{"formula": "Ta(CH3O)2* → Ta(CH3O)* + CH3O* on Si-terminated TaSi2(10-12)", "xc": "harmonic transition-state theory on rev-vdW-DF2", "remark": "this method missed its lab check on barriers", "base-10 logarithm of the forward reaction rate constant in s⁻¹ at 200 °C": 11.3, "base-10 logarithm of the forward reaction rate constant in s⁻¹ at 300 °C": 11.6, "base-10 logarithm of the forward reaction rate constant in s⁻¹ at 400 °C": 11.8, "log10 of the reverse rate constant in s⁻¹ at 300 °C, per site at unit coverages": 10.1}
{"formula": "Mo_S defect in a free-standing 2H-MoS2 monolayer", "xc": "r2SCAN+rVV10", "remark": "not checked against measurements", "formation energy in the neutral charge state (chemical potentials from bcc Mo and α-S) [eV]": 5.26, "E_f (q = 0, Mo-rich) [eV]": 3.87, "E_f (q = 0, S-rich) [eV]": 8.04}
{"formula": "aluminum cluster (n = 6) on a bare TiN(111) substrate with an titanium-terminated surface", "case": "prior to any reaction with the substrate", "xc": "DFT (PBEsol)", "remark": "the same calculation in r2SCAN+rVV10 missed its lab check; a larger cell may hold a lower, longer shape; the slab's magnetism may be an artefact", "energy of the heaped or upright form less the flat-lying form [eV]": 1.15}
{"formula": "polar orthorhombic (Pca21) Hf0.5Zr0.5O2 with La on 6.25% of the cation sites and compensating vacancies on 1.56% of the O sites", "case": "(111) film at -2% biaxial strain, one quasi-random Hf15Zr15La2O63 cell, single domain, axis 1 the long one and 3 along the polarization as counted from fluorite", "xc": "r2SCAN meta-GGA", "remark": "not checked against measurements", "stiffness coefficient C44 [GPa]": 84, "stiffness coefficient C55 [GPa]": 77, "stiffness coefficient C66 [GPa]": 110}
{"formula": "gas-phase abstraction Ru(CH2CHCHCH2)(PhEt) + H → Ru(cyclo[C(CHCH3)CHCHCHCHCH])(CH2CHCHCH2) + H2", "case": "PhEt: ethylbenzene", "xc": "PBE0-D3(BJ)//ωB97X-D3(BJ)", "remark": "the same calculation in ωB97M-V missed its lab check on transition metals' reaction enthalpies", "molar reaction enthalpy ΔrH at T = 298 K [kJ/mol]": -57.4}
{"formula": "amorphous Al2O3 on amorphous In3GaZn2O8", "case": "Al atom (bonded to 4 O at 1.72 to 1.84 Å; 2.1 Å from the defect's centre; 1.9 Å into the amorphous Al2O3 from the interface) at an O vacancy (charge 0; 0.1 Å into the amorphous In3GaZn2O8 from the interface) in a stack", "xc": "HSE06 hybrid DFT", "remark": "one small model of the interface; not converged with the cell's size", "IAO partial charge on Al in the ground state [e]": 1.29}
{"formula": "Si2N2O in the amorphous state", "case": "reaction Si-O + H2O → Si-OH + H-O of one molecule with one Si-O bond, one representative site, d(Si–O) = 1.64 Å, ∠Si–O–Si = 128°, attacked Si bound to 1 O + 3 N, leaving O to 2 Si", "xc": "r2SCAN on r2SCAN+rVV10 geometries", "remark": "the same calculation in r2SCAN+rVV10 missed its lab check on reaction energies; a learned potential made the glass; other bonds change too; the attacked bond doesn't fully break", "ΔEr with respect to the isolated gas molecule and the empty glass host (exothermic if < 0) [eV]": 1.59}
{"formula": "conversion of adsorbed Al(CH3)2Cl and adsorbed TiI4 into adsorbed Al(CH3)2ClI and adsorbed TiI3 on Al-terminated Al3Ti(110)", "xc": "RPBE//rev-vdW-DF2", "remark": "this method puts whole depositions too far uphill; an adsorbate has partly split", "ΔE of reaction with adsorbates at infinite separation [eV]": -0.39}
{"formula": "Cl2 adsorbed on chlorinated rutile TiO2(110) with 2.6 terminal and 2.6 bridging Cl per nm²", "case": "molecular adsorption, coverage 0.87 nm⁻²", "xc": "RPBE-D3//r2SCAN+rVV10", "remark": "not checked against measurements; depends on the slab's thickness", "adsorption energy, defined as E(adsorbate/surface) − E(surface) − E(free adsorbate) [eV]": -0.48}
{"formula": "Mg/O co-substituted zinc-blende AlN with cation-site Mg and anion-site O fractions of 2.08% and 2.08% respectively", "case": "unstressed, disorder represented by a single Al47MgN47O quasirandom cell", "xc": "r2SCAN+rVV10", "effective coordination number of O": 3.8, "mean bond length of oxygen atoms [Å]": 1.926}
{"formula": "m-zirconia", "case": "indium on the zirconium site (In(Zr)), defect charge -1, conc. 1E20 cm-3, w/o free-carrier scattering, directional avg.", "xc": "PBEsol (partly with r2SCAN force constants) + T-matrix and Boltzmann transport", "remark": "the same calculation in r2SCAN missed its lab check on dopants that give free carriers; the defect's scattering is probably a little low; the host's anharmonic force constants fit less well than usual", "thermal conductivity (lattice part, 200 K) [W/mK]": 15.7, "thermal conductivity (lattice part, 400 K) [W/mK]": 7.55, "thermal conductivity (lattice part, 600 K) [W/mK]": 5.23}
{"formula": "bare W(110)", "case": "MoCl5 adsorbed on a full inhibitor layer of benzenethiol (bound by PhSH → C6H5* + S* + ½ H2; 2.0 per nm²), 1.48 nm² cell, gas at 10 Pa", "xc": "transition-state theory on optB88-vdW//r2SCAN+rVV10", "remark": "not checked against measurements; the inhibitors move aside, over an unknown barrier; with estimated vibrations", "log10 of the equilibrium fractional coverage by the intact molecule at 400 °C, ignoring reactions": -1.7}
{"formula": "3C-silicon carbide", "sg": "F-43m", "case": "gadolinium on the silicon site (Gd(Si)), defect charge -1, carrier-phonon scattering not included", "xc": "PBEsol (partly with r2SCAN force constants) + T-matrix and Boltzmann transport", "remark": "the same calculation in r2SCAN missed its lab check on dopants that give free carriers; the defect's scattering is probably a little low; from a small supercell, whose images affect the defect strongly", "lattice contribution to the thermal conductivity at room temperature with 1 × 10¹⁷ defects per cm³ [W/mK]": 478, "300 K lattice thermal conductivity at a defect density of 1E18 cm-3 [W/mK]": 452, "phonon contribution to the thermal conductivity at room temperature with 1 × 10¹⁹ defects per cm³ [W/mK]": 348, "lattice thermal conductivity κL (300 K, 1e20 defects/cm³) [W/mK]": 158}
{"formula": "Sn(OH)3-NHSn(OH)3 + H2O2 reaction (aq, Sn–N cleavage, O–O retained, cluster model of oxidized Sn nitride surface)", "case": "extra explicit waters: 3, etchant: 1 M, path: new group binds to the metal first", "xc": "ωB97M-V/C-PCM//B3LYP-D4", "remark": "this method missed its lab check; the change with temperature is unreliable; a lower path may exist; the metal has fewer neighbors than in many solids, so may react far more easily than its film; the metal may hold too few waters; ωB97M-V's barriers on metals are below measured ones; forms with a further bridge, which can be much lower, were left out", "log10 of the Eyring rate constant per bond (s⁻¹) at 80 °C and 1 M etchant": -2.0}
{"formula": "clean wurtzite ZnO(10-10) surface", "case": "reaction Zn* + 2 HCl(g) + PEt3(g) → Zn vacancy holding 2 H + ZnCl2(PEt3)(g) at a top Zn atom (originally bonded to 3 O), 1.34 nm² slab cell", "xc": "rev-vdW-DF2//r2SCAN+rVV10", "remark": "not checked against measurements", "overall reaction energy per removed atom [eV]": -2.33}
{"formula": "atomic H on free-standing single-layer WSe2", "case": "0.66 adsorbates per nm²", "xc": "r2SCAN+rVV10", "remark": "not checked against measurements", "adsorption energy, defined as E(adsorbate/surface) − E(surface) − E(free adsorbate) [eV]": -0.93, "E_ads (vs. ½ H2) [eV]": 1.40}